At the HSE06 level, a neutral Ga vacancy (site 2 of 5) in Ga5Al3P2As6 (space group Pm) (32-atom cell, chemical potentials of the pure elements) (remark: doubtful: it includes the strain energy of another functional's geometry) shows a formation energy of 4.3 eV.
At the vdW-DF2 level, a neutral Pt vacancy (6-fold site) in Sr2CaPt8Pd (space group C2/m) (36-atom cell, chemical potentials of the pure elements) (remark: doubtful: it includes the strain energy of another functional's geometry) shows a formation energy of -0.5 eV.